Simulation summary

ZnInGaO4 (R3m), O vacancy, ordered model, (1 Zn + 3 In)-coordinated O site, neutral
functional: r2SCAN meta-GGA
remark: a lower structure may have been missed; this charge state may not be the stable one
distance from the vacant site to Zn (the nearest Zn): 1.72 Å
distance from the vacant site to In (the 3 nearest In): 2.15 Å